Calculated properties

BeTeO$_4$ (I$\bar{4}$, #82); GW (G0W0 from PBE); calculated min. direct gap: 5.554 eV